Simulation summary

We ran MACE-MPA-0 (machine-learned potential) on Ga1 In1 Sb2 (Pmn21) and found that its bulk modulus K is 44 GPa.
We ran PET-OMAD-S (machine-learned potential) on Al1 As2 Ga2 In1 Sb2 (Pm) and found that its bulk modulus K is 54 GPa.
When Hf2 O8 Si1 Sn1 (P2) is calculated with GGA-PBE, the bulk modulus K is 196 GPa.
We ran PET-MAD-S 1.6 (machine-learned potential) on MoSi4C5 (P3m1) and found that its bulk modulus K is 206 GPa.
We ran GGA-PBE on C1 N1 Sc2 (P4/mmm) and found that its bulk modulus K is 173 GPa.
We ran MACE-MPA-0 (machine-learned potential) on MoCrSiGe (P21) and found that its bulk modulus K is 176 GPa.
When Bi1 Sb3 Y4 (Pm-3m) is calculated with MACE-MPA-0 (machine-learned potential), the bulk modulus K is 57 GPa.
When Al2 Co1 Rh1 (P4/mmm) is calculated with PET-OMat-S (machine-learned potential), the bulk modulus K is 180 GPa.
We ran GGA-PBE on Ba1 S1 Se1 (Cc) and found that its bulk modulus K is 32 GPa.
When Al1 As1 Ga1 In3 Sb4 (Cm) is calculated with PET-MAD-S 1.6 (machine-learned potential), the bulk modulus K is 47 GPa.
When In2 P1 Sb1 (P3m1) is calculated with PET-OMat-S+D3(BJ) (machine-learned potential), the bulk modulus K is 49 GPa.
We ran PET-MAD-S 1.6 (machine-learned potential) on B6 Ta2 V1 (R-3m) and found that its bulk modulus K is 238 GPa.
When In3PAsSb (P3m1) is calculated with GGA-PBEsol, the bulk modulus K is 54 GPa.
When Bi1 Co4 Sb3 Zr4 (P-43m) is calculated with PET-OMat-S (machine-learned potential), the bulk modulus K is 117 GPa.
We ran SevenNet-l3i5+D3(BJ) (machine-learned potential) on Mo3 S6 Te2 W1 (Pm) and found that its bulk modulus K is 63 GPa.
We ran r²SCAN on beta-mercury sulfide (F-43m) and found that its bulk modulus K is 58 GPa. Experimentally, HgS (α (cinnabar), P3121) has a bulk modulus of 19.4 GPa (298 K).
When Al4PSb3 (Amm2) is calculated with GGA-PBEsol, the bulk modulus K is 59 GPa.
When Li2 Nb1 O6 Ta1 (R3) is calculated with GGA-PBEsol, the bulk modulus K is 124 GPa.
When K3Na3Sb2O8 (P2) is calculated with MACE-MPA-0+D3(BJ) (machine-learned potential), the bulk modulus K is 60 GPa.
We ran MACE-MPA-0 (machine-learned potential) on Al1 Ga3 In1 N6 Sc1 (Cm) and found that its bulk modulus K is 140 GPa.
We ran MACE-MPA-0 (machine-learned potential) on Cd1 O7 Zn6 (C2/m) and found that its bulk modulus K is 160 GPa.
When zincblende aluminum phosphide is calculated with revPBE+D3, the bulk modulus K is 87 GPa. As measured, it has a bulk modulus of 95 GPa.
We ran rev-vdW-DF2 on A7 P (R-3m) (remark: doubtful: differences from other cells or methods may come from unequal k-meshes, smearings or other settings) and found that its bulk modulus K is 65 GPa. Experiment gives it a bulk modulus of 46 GPa (rhombohedral, powder, high-pressure phase, extrapolated to zero pressure, diamond anvil XRD).
We ran GGA-PBEsol on Mg3 S1 Se3 Zn1 (P4/mmm) and found that its bulk modulus K is 72 GPa.
We ran GGA-PBEsol on Al2 B1 Ga3 In2 P8 (Pm) and found that its bulk modulus K is 84 GPa.
We ran DFT-LDA on Al1 Ga3 N2 P2 (Cmm2) and found that its bulk modulus K is 127 GPa.
When IrAgTe4 (P21/c) is calculated with PET-MAD-S 1.6 (machine-learned potential), the bulk modulus K is 62 GPa.
When Co1 Fe2 Mn2 (C2/m) is calculated with MEAM (force field), the bulk modulus K is 168 GPa.
When Al2 Co1 Ni1 (P4/mmm) is calculated with DFT-LDA (remark: doubtful), the bulk modulus K is 196 GPa.
When Cd1 Hg1 S3 Zn1 (Cm) is calculated with PET-OMat-S (machine-learned potential), the bulk modulus K is 56 GPa.
When Al1 Ga1 N6 Sc4 (C2/m) is calculated with r²SCAN+D3(BJ), the bulk modulus K is 225 GPa.
When C3 Ge2 Si3 Sn2 (R3m) is calculated with PET-MAD-S 1.6 (machine-learned potential), the bulk modulus K is 116 GPa.